Calculations on monoclinic NbW₆(110) surface (C2/m) (4.4 Å thick film) with DFT-PBEsol yield a near-Fermi-level density of states (DOS, window half-width ≈ 0.2 eV) of 1.065 states/eV per atom.
With DFT-PBE, we obtain for orthorhombic FeNiB₂(100) surface (Pmn2₁) (7.7 Å thick film) (remark: doubtful) a near-Fermi-level density of states (DOS, window half-width ≈ 0.2 eV) of 0.559 states/eV per atom.
Calculations on cubic LuReNiAl (F-43m) with vdW-DF yield a near-Fermi-level density of states (DOS, window half-width ≈ 0.2 eV) of 0.786 states/eV per atom and an average Fermi velocity of 4.060 10⁵ m/s.
Calculations on MnP-type nickel monosilicide(001) surface (Pnma) (8.3 Å thick film) with DFT-PBE yield a near-Fermi-level density of states (DOS, window half-width ≈ 0.2 eV) of 0.439 states/eV per atom.